spinel CdGa<sub>2</sub>O<sub>4</sub>, point defect V<sub>Cd</sub><sup>0</sup>, 28-site supercell by PBEsol → net spin moment of the cell 1.999 μB, largest spin moment on one atom 0.376 μB
2H-ZnSe (10-10) surface, 13.8 Å thick layer by LDA → surface energy 0.47 J/m² [experiment: ZnSe (F-43m): surface energy 0.6 J/m² ((110) face, fracture energy, fracture experiments)]
ordered Cd<sub>0.5</sub>Hg<sub>0.5</sub>Te (P-4m2), point defect V<sub>Hg</sub><sup>0</sup>, pure-element reservoirs, 32-atom supercell by PBE → formation energy 1.57 eV
AlIn<sub>2</sub>GaO<sub>6</sub> (P-6m2), point defect Zn<sub>In</sub>, 1 in every 6 substituted by r2SCAN → net spin moment of the cell 1 μB, largest spin moment on one atom 0.106 μB